First-principles data

- interstitial F at the metastable form of the Σ5 (310)[001] symmetric tilt grain boundary in θ-CuAl2, one solute atom per 0.91 nm²: r²SCAN (remark: not checked against measurements) change in ideal work of separation per segregant atom, Rice-Wang thermodynamic model, segregant at its most favourable site on either fracture surface (negative if embrittling) -0.75 eV, change in work of separation per unit area (solute at its most stable site on either fracture surface) -0.13 J/m^2, fracture-surface segregation energy, lowest over the sites of both surfaces, relative to interstitial solute in bulk CuAl$_2$ (negative = attractive) -1.53 eV
- amorphous InGaZnO4, O atom (bonded to 1 In, 1 Ga and 2 Zn; 3.95 Å from the defect) at an O vacancy holding one H (charge +1; as H on metal; the missing O was bonded to 1 In, 1 Ga and 2 Zn; nearest metals Ga at 1.9 Å, Zn at 2.3 Å, Zn at 2.4 Å, In at 2.5 Å and Zn at 3.2 Å): r²SCAN (remark: not checked against measurements; a learned potential made the glass; without the cell's charged background, about 0.2 eV higher per unit of positive charge; with the core hole its sign may differ) O 1s binding energy shift in the initial-state approximation, relative to the O mean in the pristine film 0.12 eV, initial-state O 1s core-level shift (CLS) from the same atom's binding energy in the pristine structure 0.25 eV
- amorphous Al$_2$O$_3$ surface bearing 7.2 OH groups per nm², Mo(CO)6 adsorbed on a full inhibitor layer of methanesulfonic acid (bound by MeSO3H + OH* → CH3SO3* + H2O; 3.6 per nm²), less one molecule per cell,, 1.11 nm² supercell: transition-state theory on HSE06-D3(BJ)//r2SCAN+rVV10 (remark: not checked against measurements; one patch of a glass that a learned potential made; the slab has a lower form; with estimated vibrations) Arrhenius activation energy for molecular desorption (250 °C) 0.65 eV, common logarithm of k$_{des}$ in s⁻¹ for the molecularly adsorbed species leaving intact at 150 °C 8.7, common logarithm of k$_{des}$ in s⁻¹ for the molecularly adsorbed species leaving intact at 250 °C 10.2, common logarithm of k$_{des}$ in s⁻¹ for the molecularly adsorbed species leaving intact at 350 °C 11.2
- amorphous HfO$_2$ surface bearing 6.7 OH groups per nm², HfI4 adsorbed on a full inhibitor layer of (dimethylamino)trimethylsilane (bound by SiMe3(NMe2) + H* → SiC3H9* + C2H7N; 2.5 per nm²), 1.19 nm² supercell: transition-state theory on r2SCAN+rVV10 (remark: not checked against measurements; one patch of a glass that a learned potential made; with estimated vibrations) Arrhenius activation energy for molecular desorption (250 °C) 0.95 eV, log₁₀ of the Arrhenius prefactor for desorption of the intact molecule, in s⁻¹, at 250 °C 18.9, common logarithm of k$_{des}$ in s⁻¹ for the molecularly adsorbed species leaving intact at 150 °C 7.5, common logarithm of k$_{des}$ in s⁻¹ for the molecularly adsorbed species leaving intact at 250 °C 9.7, common logarithm of k$_{des}$ in s⁻¹ for the molecularly adsorbed species leaving intact at 350 °C 11.2
- amorphous 5:1:3 indium-gallium-zinc oxide, O atom (neighbours Zn at 2.05 Å (which has 5 O), Zn at 2.21 Å (4 O), In at 2.23 Å (6 O), In at 2.37 Å (6 O); 2.5 Å from the defect) at interstitial H (charge 0; as H on metal; nearest metals Zn at 1.7 Å, In at 2.2 Å, Zn at 2.6 Å, Ga at 3.0 Å and Ga at 3.2 Å): HSE06 on r2SCAN geometries (remark: a learned potential made the glass; the structure isn't a minimum in HSE06; this form is never the stable one in HSE06) ¹⁷O isotropic hyperfine coupling constant -33.2 MHz, smallest-magnitude principal value of the ¹⁷O hyperfine tensor -7.7 MHz, intermediate-magnitude ¹⁷O A-tensor principal component -8.2 MHz, principal value of A(¹⁷O) with the largest magnitude -83.8 MHz
- SnCl$_2$⁺ + NH$_2$ dissociation channel of isolated SnCl$_2$(NH$_2$)⁺: ωB97M-V//ωB97X-D3(BJ) (remark: not checked against measurements) 0 K dissociation energy 3.21 eV
- reaction 1/3 [CuCl]3(g) + 1/3 NH3(g) → Cu(s) + 1/6 N2(g) + HCl(g): RPBE//rev-vdW-DF2 (remark: this method missed its lab check, putting depositions too far uphill) electronic energy change of the reaction, ΔE 0.26 eV, free energy change of the reaction at 200 °C, 1 bar of each gas -0.08 eV, free energy change of the reaction at 300 °C, 1 bar of each gas -0.14 eV, free energy change of the reaction at 400 °C, 1 bar of each gas -0.19 eV
- Si monovacancy near the interface between Si$_4$O$_5$N$_2$ and Si(001), depth 5.0 Å in Si (interface 2), site coordinated by 4 Si: TASK (remark: one site in one model; a nearby site is lower; a lower state of another sort isn't counted; the same calculation in HSE06 missed its lab check) effective U for charge state +1 -0.11 eV
- zinc oxide (ZnO): rev-vdW-DF2 (remark: has imaginary modes) closest O–O separation 3.236 angstrom, shortest oxygen-zinc distance 1.987 angstrom, closest Zn–Zn separation 3.236 angstrom
- amorphous Si$_3$N$_4$ with surface densities of 4.3 NH$_2$ and 4.3 NH per nm², reaction [C4H10O3Si]H* + HfCp(NMe2)3 → [C4H10O3Si]Hf(C5H5)(NMe2)2* + HNMe2 (HfCp(NMe2)3 = (cyclopentadienyl)tris(dimethylamido)hafnium) at a full inhibitor layer of butyltrihydroxysilane (bound by Si(nBu)(OH)3 + NH2* → SiC4H11O3* + NH3; 3.4 per nm²), 1.16 nm² slab cell, gas phase at 10 Pa: transition-state theory on r2SCAN+rVV10 (remark: not checked against measurements; an unconfirmed saddle; its edge-sharing tetrahedra may be unusually reactive; one patch of a glass that a learned potential made; the slab has a lower form; with estimated vibrations) Arrhenius E$_a$ of the reaction from the adsorbed state at 250 °C 0.62 eV, base-10 logarithm of the Arrhenius A factor for reaction from the adsorbed precursor state in s⁻¹ at 250 °C 9.0, base-10 logarithm of the unimolecular rate constant from the adsorbed state in s⁻¹ at 250 °C 3.0, log10 of the backward rate constant (s⁻¹) at 250 °C 8.8, log10 of the reaction probability at 250 °C -10.2
- an isolated pair of neutral Ca and Cu atoms, lowest electronic state found, head-on collision, by centre-of-mass energy: scalar-relativistic r2SCAN (remark: not checked against measurements) distance of closest approach at 1000 eV 0.512 angstrom, distance of closest approach at 3000 eV 0.3436 angstrom
- Ru(cyclo[CCHCHCHCH])Cp adsorbed on Ru(10-15): r2SCAN+rVV10//rev-vdW-DF2 (remark: the same calculation in rev-vdW-DF2 missed its lab check) formation energy relative to Ru(s), CH$_4$(g) and H$_2$(g) 9.08 eV
- organosilicate glass (SiCOH) with CH2 as a quarter of its bridges (modelled as Si32C16O48H32), reaction Si-O + HCl → Si-Cl + H-O of one molecule with one Si-O bond, at one 1.62 Å bond picked as typical, with the attacked Si bonded to 3 O and 1 C, and the leaving O to 2 Si at an angle of 142° to the bond, at the transition state: r2SCAN+rVV10 (remark: the glass is a bond-switching model; the highest of 2 saddles; the attacked bond doesn't fully break; a higher saddle may lie on the way) internuclear distance r between the attacked silicon and the leaving oxygen 1.75 angstrom, internuclear distance r between the attacked silicon and the chlorine of the attacking molecule 2.66 angstrom, distance between the Cl of the molecule and the transferred H 3.78 angstrom, distance between the leaving O and the transferred H 1.01 angstrom
- the gas-phase dissociation LaCl3(PH3)⁺ → LaCl2(PH3)⁺ + Cl: ωB97M-V//ωB97X-D3(BJ) (remark: not checked against measurements) 0 K dissociation energy 1.50 eV
- Co(acac)2 adsorbed on Si-terminated CoSi2(111) precovered with 4.0 Si per nm², 1.49 nm² cell, acac: acetylacetonate: optB88-vdW//rev-vdW-DF2 (remark: the same calculation in rev-vdW-DF2 missed its lab check on clean surfaces; it binds differently on the clean surface) change in adsorbate binding energy from the clean surface (positive = weakened, negative = strengthened) -0.31 eV
- bare W(110), reaction Ta(NMe2)5 → Ta(NMe2)4* + NMe2* (Ta(NMe2)5 = pentakis(dimethylamido)tantalum) at a full inhibitor layer of bis(dimethylamino)dimethylsilane (bound by SiMe2(NMe2)2 → SiC4H12N* + C2H6N*; 1.3 per nm²), less one molecule per cell,, 1.48 nm² cell: rev-vdW-DF2//r2SCAN+rVV10 (remark: not checked against measurements) ΔE‡ relative to the separated reactants 0.05 eV, shift of the transition-state energy by the inhibitor, inhibited less uninhibited surface, each at its best site 2.09 eV, reaction energy with the products still adsorbed, referenced to the separated reactants -1.60 eV